compound  case  functional  remark  reaction threshold energy from thermochemistry at 0 K [eV]
gas-phase dissociative electron attachment e⁻ + SnMe3(O2CH) → SnMe2(O2CH)⁻ + CH3  -  B2GP-PLYP-D3(BJ)//ωB97X-D3(BJ)  not checked against measurements  0.61
Cl⁻ production by DEA to gas-phase SnCl₂I₂ with SnClI₂ as the neutral fragment  -  CCSD(T)//ωB97X-D3(BJ)  not checked against measurements  -0.07
gas-phase DEA reaction e⁻ + TaI → Ta + I⁻  -  CCSD(T)//ωB97X-D3(BJ)  not checked against measurements; includes a large, rough spin-orbit shift; a ground state's spin is unsure; an atom's spin-orbit lowering may be too small  -0.65
gas-phase dissociative electron attachment e⁻ + Ti(C5Me5)(OMe)3 → Ti(C5Me5)(OMe)2⁻ + OCH3  -  B2GP-PLYP-D3(BJ)//ωB97X-D3(BJ)  not checked against measurements; a ground state's spin is unsure  4.00
gas-phase ion-pair dissociation e⁻ + WOCl₄(C₂H₄) → WOCl₃(C₂H₄)⁺ + Cl⁻ + e⁻  -  PBE0-D3(BJ)//ωB97X-D3(BJ)  not checked against measurements  7.05
gas-phase ion-pair formation e⁻ + HfCpMe → HfMe⁺ + Cp⁻ + e⁻  -  ωB97M-V//ωB97X-D3(BJ)  not checked against measurements; spin-contaminated  8.95
gas-phase ion-pair formation e⁻ + MoCpCl → MoCp⁺ + Cl⁻ + e⁻  -  r2SCAN-D4//ωB97X-D3(BJ)  not checked against measurements  7.63
NO⁺ + Ir + 2e⁻ fragmentation channel of gas-phase Ir(NO) under electron ionization  -  r2SCAN-D4//ωB97X-D3(BJ)  not checked against measurements; includes a large, rough spin-orbit shift  12.77
I-atom loss on electron ionization of gaseous FeI(CO) (products: Fe(CO)⁺ + I + 2 e⁻)  -  PBE0-D3(BJ)//ωB97X-D3(BJ)  not checked against measurements  10.39
Cl-atom loss on electron ionization of gaseous TiOCl (products: TiO⁺ + Cl + 2 e⁻)  -  B2GP-PLYP-D3(BJ)//ωB97X-D3(BJ)  not checked against measurements  11.38
gas-phase dissociative ionization e⁻ + C3H8 → iPr + H⁺ + 2 e⁻  parent molecule: propane  CCSD(T)//ωB97X-D3(BJ)  -  17.76
gas-phase dissociative electron attachment e⁻ + MoOCl(OEt) → MoCl(OEt)⁻ + O  -  B2GP-PLYP-D3(BJ)//ωB97X-D3(BJ)  not checked against measurements  5.55